With r2SCAN+rVV10, we obtain for N<sub>2</sub>H<sub>4</sub> on NH-terminated TiN(111), with 1 ML NH in the next-layer N sites (associative (non-dissociative) adsorption at 1.08 nm⁻²) (remark: not checked against measurements; an idealized termination) an adsorption energy (negative if bound) of -0.38 eV. Calculations on AlCl3 on the (111) surface of rhodium with optB88-vdW//rev-vdW-DF2 (remark: the same calculation in rev-vdW-DF2 missed its lab check; some starts fell apart, so it may be short-lived) yield an adsorption energy (negative if bound) of -2.13 eV and a formation energy (against Al(s), HCl(g) and H2(g)) of -5.41 eV. Calculations on Ru(acac)3 adsorbed on amorphous Al2O3 with 7.2 OH per nm² (coverage 0.45 per nm², intact) with r2SCAN+rVV10 (remark: not checked against measurements; partly dissociated, with a bond stretched by over 18%; one small patch, and a learned potential made the glass; the surface is metastable, as it has a lower form; a bond of the surface opens) yield an adsorption energy (negative if bound) of -1.99 eV. With rev-vdW-DF2, we obtain for RuCp2 adsorbed on Mo(110), with half a layer of O in threefold hollows (2×1) (associative (non-dissociative) adsorption at 0.89 nm⁻²) (remark: not checked against measurements) an adsorption energy (negative if bound) of -0.65 eV. Calculations on NH<sub>2</sub>/Si(100)-p(2×2), clean surface with buckled dimers (associative (non-dissociative) adsorption at 0.85 nm⁻²) with ωB97M-V//r2SCAN+rVV10 (remark: the same calculation in r2SCAN+rVV10 missed its lab check) yield an adsorption energy (negative if bound) of -3.78 eV. With r2SCAN+rVV10, we obtain for GaF<sub>3</sub> adsorbate on the clean (111) surface of copper (associative (non-dissociative) adsorption at 1.14 nm⁻²) (remark: this method missed its lab check) an adsorption energy (negative if bound) of -1.82 eV. With RPBE-D3//r2SCAN+rVV10, we obtain for HfCl4 adsorbed on bare GaP(110) (coverage 0.80 per nm², intact) (remark: the same calculation in r2SCAN+rVV10 missed its lab check) an adsorption energy (negative if bound) of -1.08 eV. With r2SCAN+rVV10, we obtain for EtOH/Ru(0001) (clean surface) (associative (non-dissociative) adsorption at 0.99 nm⁻²) (remark: this method missed its lab check) an adsorption energy (negative if bound) of -1.01 eV.